## beta-gallium(III) oxide, $\mathrm{Ti_{Ga}}$–$\mathrm{F_{O}}$ pair, charge +1, spin 1/2, on the O site with 3 Ga at a mean 1.91 Å and the Ga site with 6 O at a mean 2.00 Å, about C1 symmetry, nucleus: Ga with 6 O at 1.93 to 2.09 Å, 3.03 Å from the atom with the most spin
HSE06 results
remark: the isotropic part lacks core polarization
⁶⁹Ga A-tensor eigenvalue of least magnitude: 129 MHz
middle principal value of A(⁶⁹Ga) by magnitude: 130 MHz
⁶⁹Ga A-tensor eigenvalue of largest magnitude: 134 MHz

## substrate-free ZrO$_2$ film with a thickness of 6 cation layers, cut parallel to the (111) plane of the polar Pca21 crystal, polar c axis, 1 OH⁻ and 1 H⁺ on the positive and negative faces respectively, doping 2 Al_Zr and 1 O vacancy per 46 Å², dopants at the positive-face surface cation layer
one-shot HSE06 on r2SCAN+rVV10 orbitals and geometries results
remark: not checked against measurements; includes a lasting rearrangement of the host
E$_{sol}$(Al) w.r.t. α-Al₂O₃ and monoclinic ZrO$_2$: 0.432 eV per Al

## fluorinated monoclinic HfO2(001), with 7.6 bridging F per nm², then modified (added HF: 0.9 per nm²), recoil ejection of OH from the surface, kick along the outward normal to the group OH as a whole, which has 2 O-Hf bonds to the surface and whose O lies 0.96 Å below the highest atom, 1.06 nm² cell at 0 K, one trajectory after a recoil of 7.634 eV
r2SCAN molecular dynamics results
force on the OH group directed back towards the surface at 5.96 fs: 4.42 eV/Å
force on the OH group directed back towards the surface at 12.97 fs: 4.19 eV/Å
force on the OH group directed back towards the surface at 21.56 fs: 2.72 eV/Å
force on the OH group directed back towards the surface at 33.56 fs: 0.92 eV/Å
force on the OH group directed back towards the surface at 46.82 fs: 0.66 eV/Å
force on the OH group directed back towards the surface at 63.74 fs: 0.32 eV/Å

## amorphous Ga-Zn-O with Ga:Zn = 1:2, Zn atom (bonded to 4 O; 2.71 Å from the defect) at an O vacancy holding one H (charge -1; as H on metal; the missing O was bonded to 2 Ga and 1 Zn; nearest metals Zn at 1.8 Å, Ga at 1.9 Å, Ga at 2.1 Å, Zn at 2.7 Å and Ga at 3.4 Å)
r2SCAN results
remark: such values missed their lab check; a learned potential made the glass; metals trap two of the electrons, and in HSE06 such forms are almost never as stable as charge +1
⁶⁷Zn NQCC (C_Q): -17.4 MHz
EFG tensor asymmetry: 0.87

## Al(N(CH3)3) adsorbed on Rh(111) precovered with 9.9 AlCl per nm², surface cell area 1.01 nm²
rev-vdW-DF2 results
remark: this method missed its lab check on clean surfaces; the surface itself rearranges; the layer rearranges into a higher form than its reference, and a lower one may exist; an adsorbed state may be short-lived
formation energy ΔE$_f$ with respect to solid aluminum and gaseous CH$_4$, NH$_3$ and H$_2$: 2.09 eV
shift in adsorption energy vs. the clean surface (positive if weaker): 2.20 eV

## initially bare InP(110), after adsorbing 12.2 O per nm², reaction 1/2 O2(g) → O(surface), 1.47 nm² cell
HSE06//r2SCAN+rVV10 results
remark: r2SCAN+rVV10 missed its lab check on metals; a rebuilt layer, which a real surface needn't reach
mean reaction energy between zero coverage and this coverage: -2.95 eV
interval-averaged reaction energy (coverage from 8.2/nm² to the current coverage): -2.96 eV

## bixbyite indium(III) oxide (Ia$\bar{3}$), $\mathrm{Re_{In}}$, In site, CN = 6 (O), d$_{avg}$ = 2.19 Å, M = 1 μB (q = +3), 2 μB (q = +2)
HSE06 results
remark: the host also self-traps holes; such energies were too low in their lab check
vertical emission energy for radiative capture of a hole by the defect in charge state +2: 0.59 eV

## bare Ge(100), with buckled dimers (p(2×2)), C atom (in C2H6N; bonded to 3 H and N; one of 2 alike) of the adsorbed product of the step ZrCp(NMe2)3 → Zr(C5H5)(NMe2)2* + NMe2*, coverage 0.78 per nm²
r2SCAN ΔSCF on r2SCAN+rVV10 geometries results
remark: not checked against measurements; the product may have lower forms
ΔE$_B$(C 1s) vs. gas-phase CpZr[N(CH3)2]3 (C bonded to 3 H and N): -0.87 eV
initial-state part of the C 1s shift (relative to C bonded to 3 H and N in gaseous ZrCp(NMe2)3): 0.77 eV
final-state contribution to the C 1s core-level binding-energy shift relative to C bonded to 3 H and N in gas-phase ZrCp(NMe2)3: -1.64 eV

## HZO (HfZrO$_4$) (P2$_1$), $\mathrm{Rh_{Zr}}$, alloy with an ordered atomic arrangement
DD-RSH-CAM results
Rh–O nearest-neighbour bond length for charge -3: 2.00 Å
Rh off-site displacement, q = -3: 0.96 Å
Rh–O nearest-neighbour bond length for charge -5: 2.04 Å
Rh off-site displacement, q = -5: 1.26 Å

## Ge–O bond cleavage in Ge(OGeH$_3$)$_2$(OH)-OGeH$_3$ (a cluster model of GeO$_2$) by HF together with H$_3$O⁺ in aqueous solution, 3 extra explicit H2O, [preassociated etchant] = 1 M, associative mechanism
PBE0-D3(BJ)/SMD//B3LYP-D4 results
remark: this method missed its lab check; the change with temperature is unreliable
lg(k/s⁻¹) per bond from Eyring theory at 80 °C and c(preassociated etchant) = 1 mol/L: 5.9

## gaseous Ni(SiCl3)(tmeda)Cl, tmeda: tetramethylethylenediamine
PW6B95-D3(BJ)//ωB97X-D3(BJ) results
remark: a ground state's spin is unsure
singlet–triplet gap (E$_S$ − E$_T$): 10.6 kJ/mol

## MgZn$_3$Se$_4$ (P$\bar{4}$3m), $\mathrm{Sn_{Se}}$, alloy with an ordered atomic arrangement
r2SCAN with HSE06 band edges results
ZPL of the conduction-band-to-defect transition (initial charge state +1): 1.53 eV
reorganisation energy λ for electron capture by a centre of charge +1: 0.96 eV
avg. phonon energy (e⁻ capture at q = +1): 17 meV
Huang–Rhys factor S (lower bound, electron capture, q = +1): 58.0
classical barrier for nonradiative electron capture in the +1 charge state: 0.09 eV
PL FWHM (300 K, electron capture, initial charge +1): 0.53 eV

## B4 zinc(II) oxide, $\mathrm{V_{O}}$–$\mathrm{Cu_{Zn}}$ pair, overall spin moment 1 μB when the defect charge is 0, 0 μB when it is -1
HSE06 + one-dimensional multiphonon theory results
remark: one charge is never the lowest (negative U); the carrier changes its orbital on the way; such values missed their lab check badly, and real capture can be far faster
direct NMP electron capture cross section, 300 K, charge state 0: 8.2e-17 cm²
direct NMP electron capture cross section, 150 K, charge state 0: 5.9e-17 cm²
direct NMP electron capture cross section, 450 K, charge state 0: 8.5e-17 cm²
direct multiphonon electron capture coefficient at 300 K for the defect in charge state 0: 1.9e-09 cm³/s
activation energy of the electron capture cross-section near 300 K, charge state 0: 0.01 eV

## (100)-oriented Si$_{0.5}$Ge$_{0.5}$ with a 2×1 surface whose dimer atoms each carry one H, etch step Cl2(g) → Cl (on a further Ge) + Cl (on a further Si), with the surface's Ge-Si parted (the first reaction of Cl2 near the Si-Ge dimer bond of (*GeH)(*Si)2SiH), at a site with one Si that starts bonded to H at 1.49, Si at 2.35, Si at 2.36 and Ge at 2.46 Å, 1.22 nm² cell
RPBE//r2SCAN+rVV10 results
remark: r2SCAN+rVV10 missed its lab check on barriers; a lower path may exist; another bond may react more easily; one random arrangement of the alloy
activation energy from the adsorbed state: 0.33 eV
energy of the transition state with respect to the infinitely separated reactants: 0.43 eV
activation energy of the reverse reaction: 2.75 eV
E$_a$,overall (largest value of later-state energy minus earlier-state energy): 0.43 eV

## Al3Zr (I4/mmm), free-standing 3.66 nm thick (001) film, D023 structure, 25 atomic layers, both faces Al-terminated and cut 2.14 Å above the next Al/Zr layer, 300 K, current along [010]
RPBE on rescaled r2SCAN geometries results
remark: not checked against measurements
conductance per unit width in the ballistic limit (Fermi energy shifted by -0.2 eV): 18.9 G₀/nm
conductance per unit width in the ballistic limit (Fermi energy shifted by -0.1 eV): 20.2 G₀/nm
conductance per unit width in the ballistic limit (Fermi energy shifted by +0.1 eV): 21.5 G₀/nm
conductance per unit width in the ballistic limit (Fermi energy shifted by +0.2 eV): 23.6 G₀/nm

## HfO$_2$ in the tetragonal P42/nmc phase with S at an anion-site fraction of 6.25%, fully relaxed Hf$_{32}$O$_{60}$S$_4$ supercell
r2SCAN results
remark: the same calculation in r2SCAN+rVV10 missed its lab check; the tetragonal cell is distorted, and is tetragonal only on average; linear only in small fields
average low-frequency dielectric constant at constant strain: 30.0
lowest eigenvalue of the clamped static dielectric tensor: 20.2
intermediate principal low-frequency dielectric constant at constant strain, ionic plus electronic: 33.9
largest principal low-frequency dielectric constant, clamped (fixed strain): 35.9

## Mo(acac)3* → Mo(CH$_3$C(O)CC(CH$_3$)O)(acac)2* + H* step on molybdenum (110) bearing 14.3 adsorbed Zn atoms per nm², 1.75 nm² cell, acac: acetylacetonate
optB88-vdW//rev-vdW-DF2 results
remark: the same calculation in rev-vdW-DF2 missed its lab check on clean surfaces' barriers
intrinsic activation energy of the surface step, from the adsorbed reactant: 1.74 eV
E$_{TS}$ relative to the gas-phase reactant: 0.85 eV

## Si(100)(2×1)-H, one H atop each dimer atom, etch step F(g) → F (on its neighbour Si), with the surface's Si-Si parted (the first reaction of F• near the Si-Si back bond of (*Si)2(*SiH)SiF), 1.18 nm² surface cell
r2SCAN+rVV10 results
remark: not checked against measurements; its electronic state is in doubt
reaction energy relative to the separated reactants: -3.41 eV

## amorphous SiO2 on amorphous InGaZnO4, Zn atom (bonded to 4 O at 1.88 to 2.05 Å; 2.5 Å from the defect's centre; 0.6 Å into the amorphous InGaZnO4 from the interface) at interstitial H (charge +1; 0.6 Å into the amorphous SiO2 from the interface) in a stack
r2SCAN ΔSCF on HSE06 geometries results
remark: atoms' shifts narrowly missed their lab check; one small model of the interface
ΔBE(Zn 2p) vs. the interior mean of defect-free amorphous InGaZnO$_4$: 0.96 eV

## InN (P63mc) with Si on 2.78% of the In sites (8.9×10²⁰ cm⁻³), periodic array of neutral dopants, at the undoped r2SCAN lattice, no spin-orbit coupling
r2SCAN results
remark: not checked against measurements
band velocity at the Fermi surface normalized to the undoped band's (corrected for the dopant array's band folding): 0.99
spectral weight of the unfolded band at the Fermi surface: 95 %
proportion of the band's wavefunction weight on Si sites at E = E$_F$: 0.7 %
contribution of the replaced host atom to the band at the Fermi surface before doping: 1.1 %

## O monovacancy close to the am-Al$_2$O$_3$/beta-Ga$_2$O$_3$($\bar{2}$01) heterointerface, site 1.1 Å inside β-Ga$_2$O$_3$, measured from interface 1, coordinated by 3 Ga
TASK results
remark: one site in one model; shallow levels aren't counted
ground-state charge q at the p-type limit (E$_F$ = VBM) of β-Ga$_2$O$_3$: 2 e
favoured charge state q at E$_F$ = E$_{CBM}$ of β-Ga$_2$O$_3$: 0.00 e

## siloxane-bridged bare (0001) termination of α-quartz SiO$_2$, C atom (bonded to 3 H and Al; one of 2 alike) of intact adsorbed AlMe2(OiPr), adsorbed at an areal density of 0.70/nm²
PBEsol ΔSCF on r2SCAN+rVV10 geometries results
remark: not checked against measurements
ΔE$_B$(C 1s) relative to gaseous Me2AlOiPr (reference C bound to 3 H and Al): -0.61 eV

## single Nb atom adsorbed at an A-type, square-microfaceted step of Ir(111)
PBEsol results
remark: the same calculation in r2SCAN+rVV10 missed its lab check on barriers
hop barrier on the terrace at the top of the step: 0.520 eV
diffusion barrier for hopping along the lower step edge: 0.959 eV
activation energy for hopping down over the step edge, starting at the upper edge: 1.125 eV
additional step-edge barrier for hopping down, taken as descent saddle energy minus terrace saddle energy: 0.604 eV
activation energy for step descent via the exchange mechanism, starting at the upper edge: 0.714 eV
Ehrlich–Schwoebel barrier for exchange (step-descent saddle energy minus terrace saddle energy): 0.194 eV

## amorphous multicomponent oxide with In, Ga and Zn cations in a mole ratio of 1:3:6, Ga atom (with a share of the trapped electrons; neighbours O at 1.84, 1.85 and 1.86 Å; nearest metal Ga at 2.43 Å; 1.61 Å from the defect) at an O vacancy (charge 0; the missing O was bonded to 2 Ga and 1 Zn; nearest metals Ga at 1.5 Å, Ga at 1.6 Å, Zn at 2.4 Å, Ga at 3.3 Å and Zn at 3.5 Å)
r2SCAN results
remark: not checked against measurements; a learned potential made the glass; with the core hole its sign may differ
Ga 1s BE shift (initial state only) vs. mean Ga BE of the defect-free film: -0.20 eV
initial-state chemical shift of the Ga 1s XPS binding energy from the same atom's defect-free value: 0.26 eV